C12H8Ag3N3O7 [P-1] by r2SCAN+rVV10 shifted to the HSE06 gap => zero-frequency electronic refractive index 1.85, optical dielectric constant 3.44, index of refraction at 589 nm 1.91, double refraction at long wavelengths 0.161, Δn(589 nm) 0.174, Abbe number V_d 21
Pu2RbBr5 [I4/mcm] by HSE06 => calculated band gap 0.8 eV
Ir2Mg2B [Immm] by r2SCAN => interband contribution to ε_2 at 3 eV 7.5, interband contribution to ε_2 at 5 eV 8.7
RhMoV2 [P4/mmm] by r2SCAN => unsigned quadrupole coupling constant (QCC) of Mo 3.69 MHz, highest NQR transition frequency for Mo 1.11 MHz, electric field gradient V_zz at Rh -7.18 ×10²¹ V/m², η of the EFG at Rh 0.00